First-principles data

Compound	Space group	Case	Functional	Remark	Result
SiO$_{2}$ (amorphous, surface OH: 4.1 nm⁻²)	-	band of the O-H stretch of OH bonded to Hf (one mode per cell) at the reacting site after the step (O)2HfCl2* + H2O → (O)2HfCl(OH)* + HCl (earlier: HfCl4 binds at O-H and loses Cl as HCl, then the grafted group loses Cl as HCl to another O-H), 1.5 nm² cell	r²SCAN+rVV10	such values missed their lab check in r2SCAN+rVV10; one small patch, and a learned potential made the glass; the product may have lower forms	harmonic frequency ω 3880 cm^-1; anharmonic wavenumber ν̃_anh (Morse approximation) 3695 cm^-1; harmonic wavenumber with deuterium substituted for hydrogen 2828 cm^-1
bare Al(111)	-	band of the umbrella of CH3 bonded to C (3 modes per cell) at the reacting site after the step Ru(dmbd)(CO)3 → Ru(dmbd)(CO)2* + CO* (dmbd = 2,3-dimethylbutadiene), 1.1 nm² cell	r²SCAN+rVV10	such values missed their lab check in r2SCAN+rVV10; the product may have lower forms	harmonic band position averaged over modes with intensities as weights 1382 cm^-1
monoclinic ZrO$_{2}$	P2$_{1}$/c	Be at the Zr position (BeZr), charge -2, C1 symmetry, local vibrational mode: the 2nd highest of 2	RPBE at r²SCAN's lattice	its lab check passed, but had no case like this; may lie within the host's longitudinal optical band	harmonic frequency ω 852 cm^-1
clean Si(001)-(2×1) surface	-	band of the scissor of GeH2 bonded to Ge (mixed with the scissor of GeH2 bonded to two Ge; one mode per cell) at the reacting site after the step Ge2H6(g) → Ge2H5* + H* (at the two atoms of one dimer (bare Ge and bare Ge)), 2.4 nm² cell	PBEsol	the product may have lower forms	harmonic frequency ω 798 cm^-1
bare W(110) surface	-	band of the C-H stretch of CH bonded to two C and W (the 2nd highest in wavenumber of 3 such; one mode per cell) at the reacting site after the step aniline → NHPh* + H* (aniline dissociates at a bond to H), 1.1 nm² cell	PBEsol	such values missed their lab check in r2SCAN+rVV10; the product may have lower forms	harmonic frequency ω 3044 cm^-1
wurtzite GaN	P63mc	Na on Ga's site, charge 0, Cs but nearly C3v symmetry, local vibrational mode: the 2nd highest of 4, mainly a stretch of N-Na, in a phonon gap	r2SCAN	its lab check passed, but had no case like this; a nearby empty level may soften the modes too much	harmonic frequency ω 492 cm^-1; harmonic wavenumber after ¹⁴N → ¹⁵N isotope substitution at an N site 2.21 Å from the defect Na atom 481 cm^-1
hexagonal La2O3	P-3m1	C on La's site, charge +1, at a 4-fold site of O, 4-fold site of O and a 4-fold site of O, C1 symmetry, local vibrational mode: the 2nd highest of 6	PBEsol at r²SCAN's lattice	its lab check passed, but had no case like this; the structure may be metastable in r2SCAN	harmonic frequency ω 1305 cm^-1
Al$_{2}$O$_{3}$(0001) (α phase, bare surface)	-	band of the antisymmetric N-C stretch of CH3 bonded to N (the lower in wavenumber of 2 such; one mode per cell) at the reacting site after the step SiMe2(NMe2)2 → SiMe2(NMe2)* + NMe2*, 1.4 nm² cell	rev-vdW-DF2	such values missed their lab check in r2SCAN+rVV10; other bonds also changed, which the equation doesn't show; the product may have lower forms	harmonic frequency ω 1008 cm^-1
bare Ru(0001) surface	-	band of the torsion of CH3 bonded to N (the higher in wavenumber of 2 such; 6 modes per cell) at the reacting site after the step Ta(NMe2)5 → Ta(NMe2)4* + NMe2*, 1.0 nm² cell	r²SCAN+rVV10	such values missed their lab check in r2SCAN+rVV10; the product may have lower forms	harmonic band position averaged over modes with intensities as weights 384 cm^-1; harmonic wavenumber with deuterium substituted for hydrogen 304 cm^-1
bare Rh(111) surface	-	band of the C-C stretch of CH bonded to two C and Rh (mixed with the bend of CH bonded to two C and Rh; the higher in wavenumber of 2 such; 2 modes per cell) at the reacting site before the step C5H5* + H* → CpH (earlier: CpH dissociates at a bond to H), 1.0 nm² cell	rev-vdW-DF2	such values missed their lab check in r2SCAN+rVV10	harmonic band position averaged over modes with intensities as weights 1271 cm^-1
beta-Si$_{3}$N$_{4}$	-	N vacancy defect adjacent to Al at the Si position (VN–AlSi), charge -1, Cs symmetry, local vibrational mode: the highest of 2, mostly of atoms other than the defect's Al, in a phonon gap	RPBE at r²SCAN's lattice	its lab check passed, but had no case like this	harmonic frequency ω 825 cm^-1
bare Ir(111)	-	band of the Ir-F stretch of F bonded to Ir (one mode per cell) at the reacting site before the step F* + SiF3* → SiF4 (earlier: SiF4 dissociates at its bond to F), 1.0 nm² cell	rev-vdW-DF2	such values missed their lab check in r2SCAN+rVV10	harmonic frequency ω 520 cm^-1